Calculated properties

Crystal  Symmetry  System  Method  Result
O3 Pb1 V1  P2₁/m, No. 11  spins alternating (010) planes  r²SCAN  density 6.843 g/cm³; mean nearest-neighbour distance 1.881 Å
C₁₄H₄S₁₂  P-1, No. 2  -1% biaxial strain in the (001) plane  DD-r2SCANH  calculated band gap E_g 2.7 eV
Cl4 K2 Rb1 Tl1  P2/m, No. 10  -  HSE  density 3.135 g/cm³; mean nearest-neighbour distance 3.205 Å; unit cell dimension a 7.903 Å; length of lattice vector b 4.566 Å; lattice constant c 7.934 Å; β angle of the conventional unit cell 109.4 °
Zn3STe2  P3m1  -  GW (G0W0 from PBE)  calculated band gap E_g 1.2 eV
Zn2GaAl  C2/m  +1.2% biaxial strain in the (001) plane  GGA-PBEsol  average in-plane stress (tensile positive) 1.125 GPa
ordered Si₀.₅Ge₀.₅  P-4m2, No. 115  -  GFN1-xTB (tight binding)  atomic volume 23 Å³ per atom
Ge3 Se1 Te2  P-3m1, No. 164  -  GW (G0W0 from HSE06)  calculated E_g^dir 0.390 eV
Cu1 La2 N3  Immm, No. 71  -1.2% biaxial strain in the (100) plane  GGA-PBEsol  magnetic moment per atom 0.0 μB per atom
Ag1 Cu1 Mg1 Se2 Si1 Te2  C2, No. 5  -  r²SCAN  conduction-band effective mass 0.15 mₑ
beta-TeO₃  -  +6.75% shear strain between [1-100] and [11-20]  GGA-PBEsol  strain energy per atom 18.07 meV/atom; shear component of the stress tensor 7.324 GPa
Nb2 Pd3 Ru1 Si4  P-4m2, No. 115  at 15 GPa  MS-PBEl  calculated band gap E_g 0.0 eV
S1 Sb1 Sc4 Se1 Te1  P2/m, No. 10  -  HSE  electronic density of states near the Fermi level (within about 0.2 eV) 0.378 states/eV per atom